First-principles data

Formula  Symmetry  Case  Theory  Electron drift mobility in the PV cell [cm² V⁻¹ s⁻¹]  Hole drift mobility in the PV cell [cm² V⁻¹ s⁻¹]
CdAlSbTe  R3m  -  AMSET (on r²SCAN's bands)  1175.7  152.7
triclinic ordered GeSe0.75S0.25  P-1  -  AMSET (on r²SCAN's bands)  208.1  31.0
monoclinic SbS2  P2_1  -  AMSET (on r²SCAN's bands)  41.1  27.8
Ba2CdAs2  Cmc21  -  AMSET (on r²SCAN's bands)  149.8  50.4
cubic BeZn3Te4  P-43m  -  AMSET (on r²SCAN's bands)  167.3  91.4
ilmenite-type SnTiO3  R-3  -  AMSET (on r²SCAN's bands)  21.8  146.4
orthorhombic Rb2S3 (dirubidium trisulfide)  Cmc2_1  -  AMSET (on r²SCAN's bands)  10.8  0.6
Ag3SbTe3  Pnma  light: sun, lifetime: 1, gap: HSE06, bands: semilocal  AMSET (on r²SCAN's bands)  32.2  44.4